According to PW6B95-D3(BJ)//ωB97X-D3(BJ), gas-phase NH3 activation by Ni(CO)3 through oxidative addition to yield NiH(NH2)(CO)3 (remark: the same calculation in ωB97M-V missed its lab check on transition metals' reaction enthalpies; a species has a lower, rearranged form) has an enthalpy of reaction at 298 K of 155.6 kJ mol⁻¹. According to r2SCAN-D4//ωB97X-D3(BJ), the gas-phase reaction Ru(C2H5)Cp(CO) + Si(OH)(CH3)(OSiH3)2 → RuH(OSi(CH3)(OSiH3)2)(C2H5)Cp(CO) (second reactant: a molecular model of a silanol beside a methyl; surface modeled: a low-k organosilicate) (remark: not checked against measurements; a species has a lower, rearranged form) has an enthalpy of reaction at 298 K of 2.7 kJ mol⁻¹.